DFT results

HSE06 (partly with r2SCAN force constants) + T-matrix and Boltzmann transport predicts that the point defect Fe_i in 3C-SiC (space group F-43m) (neutral defect with 2 unpaired electrons) (remark: the same calculation in r2SCAN missed its lab check; leaves out scattering by the defect's spin or reorientation; may not be converged in the phonon mesh; from a small supercell, whose images affect the defect strongly) has a lattice thermal conductivity at 300 K (1e17 defects/cm³) of 537 W/(m K), a lattice thermal conductivity at 300 K (1e18 defects/cm³) of 508 W/(m K), a lattice thermal conductivity at 300 K (1e19 defects/cm³) of 389 W/(m K) and a lattice thermal conductivity at 300 K (1e20 defects/cm³) of 200 W/(m K). collision theory for hard spheres 5 Å across predicts that the bimolecular gas-phase abstraction step SiCl3 + WCl6 → SiCl4 + WCl5 (remark: not checked against measurements; no saddle was found, and the real rate may be far lower; one step's saddle wasn't found in DFT) has a log10 of an upper bound on the rate constant in cm³ molecule⁻¹ s⁻¹ (100 °C, high-pressure limit) of -9.7, a log10 of an upper bound on the rate constant in cm³ molecule⁻¹ s⁻¹ (200 °C, high-pressure limit) of -9.6, a log10 of an upper bound on the rate constant in cm³ molecule⁻¹ s⁻¹ (300 °C, high-pressure limit) of -9.6 and a log10 of an upper bound on the rate constant in cm³ molecule⁻¹ s⁻¹ (400 °C, high-pressure limit) of -9.5. rev-vdW-DF2 gives the band of the Ge-H stretch of GeH2 bonded to two Si (the higher in wavenumber of 2 such; one mode per cell) at the reacting site before the step H* + H* → H2(g) (with one atom from each of two neighbouring top atoms that aren't dimerised (SiH-H and GeH-H); each site atom also has an outer H) on Si(001)-2x1 with a chemisorbed H layer (2.4 nm² surface cell) a mean length of the stretching bonds of 1.544 Å. transition-state theory with Eckart tunneling on r2SCAN-D4//ωB97X-D3(BJ) predicts that the gas-phase reaction Hf(CH3O)3Cp + Si(NH2)4 → Hf(NHSi(NH2)3)(CH3O)2Cp + CH3OH (second reactant: a molecular model of an amino group; surface modeled: silicon nitride) (remark: not checked against measurements; another of the model's groups binds in the highest saddle, which may lie too low; overstated, as the saddle lies below the reactants) has a log10 of the rate constant in cm³ molecule⁻¹ s⁻¹ (100 °C, high-pressure limit) of -17.2, a log10 of the rate constant in cm³ molecule⁻¹ s⁻¹ (200 °C, high-pressure limit) of -17.0, a log10 of the rate constant in cm³ molecule⁻¹ s⁻¹ (300 °C, high-pressure limit) of -16.9 and a log10 of the rate constant in cm³ molecule⁻¹ s⁻¹ (400 °C, high-pressure limit) of -16.8.